Computed values

compound, case, functional, remark, isotropic ¹³⁷Ba hyperfine coupling a [MHz], anisotropic ¹³⁷Ba hyperfine parameter b (A∥ = a + 2b) [MHz]
m-hafnium oxide, "Ba-vacancy pair (BaHf–VO), charge +1, spin 1/2, on the O site with 3 Hf at a mean 2.08 Å, about C1 symmetry, nucleus: Ba with 8 O at 2.40 to 3.35 Å, part of the defect, 2.42 Å from the atom with the most spin", DD-PBE0 on HSE06 geometries, this charge is never the stable one; the isotropic part lacks core polarization, 104, 41.8